Calculated properties

With DD-PBE0 on HSE06 geometries, we obtain for Ir on Hf's site in monoclinic HfO2 (space group P21/c) (charge +2, spin 3/2, about C1 symmetry, nucleus: Hf with 7 O at 2.03 to 2.23 Å, 3.21 Å from the atom with the most spin) (remark: hardly checked against measurements for such a metal; the ground state is unsure; the isotropic part lacks core polarization) a Hf-177 isotropic HFCC of 6.37 MHz and a ¹⁷⁷Hf anisotropic hyperfine parameter b (A∥ = a + 2b) of 0.89 MHz.